Computed values

* gas-phase reaction BMe3(PMe3) → BMe3 + PMe3: a collision-limit estimate on ωB97M-V//PBE0-D3(BJ) (remark: not checked against measurements; at the collision or kT/h limit) upper limit of log10 k∞ (k∞ in s⁻¹) at 300 °C 13.1, upper limit of log10 k∞ (k∞ in s⁻¹) at 400 °C 13.1